First-principles data

Q: What does HSE06-D3(BJ)//r2SCAN+rVV10 give for a neutral Sb atom on As's site in clean GaAs(001) with α-type c(4×4) reconstruction (1.28 nm² cell) (remark: r2SCAN+rVV10 missed its lab check)?
A: The segregation energy from the eighth atomic layer to the sixth atomic layer (negative if favourable) is 0.01 eV.